HSE06+D3 predicts that BaTiSb2 (space group I-42d, tetragonal) has a magnetic moment of 0.00 μB per atom.
r²SCAN predicts that Ba3O2(O2) (space group P63/mmc, hexagonal) has a magnetic moment of 0.00 μB per atom.
r²SCAN gives AuBe (space group P213) a magnetic moment of 0.00 μB per atom.
r²SCAN0 gives Ba31TmO31N (space group C2/m, monoclinic) (remark: 4f moments left out) a magnetic moment of 0.00 μB per atom.
HSE06 gives LiMn11Ge11O32(CO4) (space group P1, triclinic) (remark: the magnetic order is undecided) a magnetic moment of 0.07 μB per atom.
r²SCAN predicts that BaLaSiO3N (space group P212121, orthorhombic) has a magnetic moment of 0.00 μB per atom.
r²SCAN predicts that ScNiB3 (space group P3m1, trigonal) has a magnetic moment of 0.00 μB per atom.
r²SCAN+rVV10 predicts that Sb2TeS2 (space group R3m, rhombohedral) has a magnetic moment of 0.00 μB per atom.
r²SCAN gives Ti3ZnC2O2 (space group P-3m1, trigonal) a magnetic moment of 0.00 μB per atom.
r²SCAN predicts that HgMo4S8 (space group Cmc21) has a magnetic moment of 0.00 μB per atom.
r²SCAN+rVV10 predicts that Ac6AgS5 (space group P4/mmm) has a magnetic moment of 0.00 μB per atom.
r²SCAN gives La2Pd (space group Pnma, orthorhombic) a magnetic moment of 0.00 μB per atom.
r²SCAN predicts that Ni3ZnGaAl (space group P4mm) has a magnetic moment of 0.00 μB per atom.
r²SCAN predicts that CoNi2OsIr2Pt4 (space group P4/mmm, tetragonal) (remark: the magnetic order is undecided) has a magnetic moment of 0.00 μB per atom.
r²SCAN predicts that PbAs2O6 (space group P21/m, monoclinic) has a magnetic moment of 0.00 μB per atom.
PBEsol predicts that TiWBe2 (space group Fm-3m, cubic) has a magnetic moment of 0.00 μB per atom.